First-principles data

Y4MgRh5 (P4/mmm) by r²SCAN -> interband contribution to ε_2 at 3 eV 8.6, interband contribution to ε_2 at 5 eV 9.2
Zn3Zr3N (No. 227) by r²SCAN -> interband contribution to ε_2 at 0.5 eV 63, interband contribution to ε_2 at 0.75 eV 54, interband contribution to ε_2 at 1 eV 42, interband contribution to ε_2 at 1.25 eV 25, interband contribution to ε_2 at 1.5 eV 21, interband contribution to ε_2 at 2 eV 17
La5Ag3 (P63/mcm) by r²SCAN -> interband contribution to ε_2 at 0.5 eV 98, interband contribution to ε_2 at 0.75 eV 64, interband contribution to ε_2 at 1 eV 44, interband contribution to ε_2 at 1.25 eV 35, interband contribution to ε_2 at 1.5 eV 28, interband contribution to ε_2 at 2 eV 15
SrRh2GaSn (P4/nmm) by r²SCAN -> interband contribution to ε_2 at 3 eV 8.2, interband contribution to ε_2 at 5 eV 4.2
Y2MgAl (Fm-3m) by r²SCAN -> interband contribution to ε_2 at 3 eV 12, interband contribution to ε_2 at 5 eV 4.7
SnSbAs (No. 44) by r2SCAN+rVV10 -> interband contribution to ε_2 at 0.5 eV 80, interband contribution to ε_2 at 0.75 eV 28, interband contribution to ε_2 at 1 eV 19, interband contribution to ε_2 at 1.25 eV 27, interband contribution to ε_2 at 1.5 eV 38, interband contribution to ε_2 at 2 eV 28
Sn4RhLi (No. 140) by r²SCAN -> interband contribution to ε_2 at 3 eV 21, interband contribution to ε_2 at 5 eV 8.0
BiTi2Hf (No. 123) by r²SCAN -> interband contribution to ε_2 at 0.5 eV 34, interband contribution to ε_2 at 0.75 eV 28, interband contribution to ε_2 at 1 eV 26, interband contribution to ε_2 at 1.25 eV 24, interband contribution to ε_2 at 1.5 eV 23, interband contribution to ε_2 at 2 eV 25
CoLa (No. 166) by r2SCAN+rVV10 -> interband contribution to ε_2 at 3 eV 15, interband contribution to ε_2 at 5 eV 5.6
InZr2C MAX phase (No. 194) by r²SCAN -> interband contribution to ε_2 at 0.5 eV 21, interband contribution to ε_2 at 0.75 eV 22, interband contribution to ε_2 at 1 eV 27, interband contribution to ε_2 at 1.25 eV 18, interband contribution to ε_2 at 1.5 eV 19, interband contribution to ε_2 at 2 eV 18
Fe3InSnS2 (R-3m) by r²SCAN -> interband contribution to ε_2 at 0.5 eV 32, interband contribution to ε_2 at 0.75 eV 34, interband contribution to ε_2 at 1 eV 34, interband contribution to ε_2 at 1.25 eV 22, interband contribution to ε_2 at 1.5 eV 15, interband contribution to ε_2 at 2 eV 11
GaAu3 (No. 44) by r²SCAN -> interband contribution to ε_2 at 0.5 eV 55, interband contribution to ε_2 at 0.75 eV 56, interband contribution to ε_2 at 1 eV 37, interband contribution to ε_2 at 1.25 eV 30, interband contribution to ε_2 at 1.5 eV 22, interband contribution to ε_2 at 2 eV 11